At the GGA-PBE level, Sb substituting for P in Ga2Al2N2AsP [P2] (1 in 4) (remark: doubtful) shows a N(E) within ~0.4 eV of EF of 0.128 states/eV per atom. According to GGA-PBEsol, Zr₄AsP₇ [Pm] has a N(E) within ~0.4 eV of EF of 0.183 states/eV per atom and an enthalpy of mixing ΔH_mix from the Pnma end members ZrAs₂ and ZrP₂ of 15.94 meV per atom. According to WC, β-Ti₃Au has a N(E) within ~0.4 eV of EF of 1.115 states/eV per atom. According to GGA-PBE, Pb substituting for Al (4-fold site) in Pt2TiAl6 [C2/m] (1 in 24) has a N(E) within ~0.4 eV of EF of 0.609 states/eV per atom. According to GGA-PBE, KLaRuO₄ [I4mm] (biaxially strained by +3% in the (001) plane) has a N(E) within ~0.4 eV of EF of 0.680 states/eV per atom. At the GFN1-xTB (tight binding) level, a Ta substitutional on Nb (TaNb) in NbMoS₄ [P-6m2] (1-in-4 doping, with +3% equibiaxial strain parallel to (0001)) shows a N(E) within ~0.4 eV of EF of 0.467 states/eV per atom. At the rev-vdW-DF2 level, a neutral W-site vacancy (VW) in WRuSi [P31m] (27-atom host supercell) (remark: doubtful: the average over energy may be far from the value at the Fermi level itself, and can even change the other way) shows a N(E) within ~0.4 eV of EF of 0.815 states/eV per atom. According to GGA-PBEsol, a neutral H interstitial defect (Hᵢ) in HgSiN₂ [R3m] (28-atom host supercell) (remark: doubtful: the average over energy may be far from the value at the Fermi level itself, and can even change the other way) has a N(E) within ~0.4 eV of EF of 0.115 states/eV per atom.